When the ruthenium titanium oxide Ru4TiO8 (space group C2/m) is calculated with DFT-r2SCAN, the density of states within about 0.4 eV of the Fermi level is 0.509 states/eV per atom.
When Sc3As2S (space group Immm) (P = 5 GPa) is calculated with PET-MAD-S 1.6 (machine-learned potential), the lowest optical phonon at the zone centre (negative if imaginary) is 103.9 cm⁻¹.
We ran DFT-r2SCAN on NbCoMo4 (space group Cmm2) (+0.8% biaxial strain in the (001) plane) and found that its density of states within about 0.2 eV of the Fermi level is 0.734 states/eV per atom, its energy relative to the unstrained cell is 2.402 meV/atom and its mean in-plane stress, positive in tension is 3.084 GPa.
We ran HSEsol+SOC on Ba2NF (space group R-3m) (+2.4% biaxial strain in the (0001) plane, other dimensions held) and found that its calculated smallest direct gap is 1.867 eV.
We ran r2SCAN+rVV10 on the tantalum vanadium molybdenum oxide TaV2MoO6 (space group R3) (P = 5 GPa) (remark: doubtful) and found that its volume is 11 Å³ per atom.
We ran r2SCAN0 on ZrS2 (space group R-3m) (-3% biaxial strain in the (0001) plane) and found that its calculated band gap is 2.2 eV. Experimentally, unstrained ZrS2 (phase not stated) has a band gap of 1.68 eV (single crystal, 298 K, indirect, E perpendicular to c, optical transmission).
When L12 TaRh3 is calculated with DFT-r2SCAN, the energy of formation is -0.6 eV per atom.
We ran DFT-PBEsol on MgLa2SiO6 (space group R-3) and found that its lowest optical phonon at the zone centre (negative if imaginary) is 39.69 cm⁻¹, its mean electronic relative permittivity is 4.742, its long-wavelength refractive index (mean over directions) is 2.178 and its birefringence (extraordinary less ordinary index) is -0.022.
When the lutetium scandium indium nitride Lu2Sc2InN5 (space group R3m) is calculated with DFT-r2SCAN, the lowest optical phonon at the zone centre (negative if imaginary) is 78.61 cm⁻¹, the mean lattice thermal conductivity at 300 K is 10.36 W/(m K), the lattice thermal conductivity across the c axis at 300 K is 12.54 W/(m K) and the mean lattice thermal conductivity at 300 K with a single isotope of each element is 10.37 W/(m K).
When ordered In0.6Ga0.4As (space group R3m) is calculated with DFT-HSE06, the calculated band gap is 0.4 eV.
When TaNb3Ga2B2 (space group Cm) is calculated with HISS, the volume is 15 Å³ per atom.
We ran TASK on ordered TiSi0.25Ge0.75 (space group Cm) (at the lattice parameters of Sn4SiGe3) and found that its net moment is 0.5 μB per atom.
We ran DFT-PBEsol on pyrite-type GeN2 (space group Pa-3) (P = 20 GPa) and found that its volume is 8 Å³ per atom.
When Hf3Zr2S6Se4 (space group P3m1) is calculated with rev-vdW-DF2, the energy of formation is -1.6 eV per atom.
When intermetallic PdSn2 (space group Fm-3m) (under uniaxial strain of -1.5% in the [001] direction) is calculated with MS0, the density of states within about 0.2 eV of the Fermi level is 0.345 states/eV per atom, the mean Fermi velocity is 9.934 10⁵ m/s, the energy relative to the unstrained cell is 1.760 meV/atom and the uniaxial stress, positive in tension is -1.441 GPa.
We ran PET-OMat-S (machine-learned potential) on γ-Nb4N3 (remark: without LO-TO splitting) and found that its top optical phonon is 567 cm⁻¹.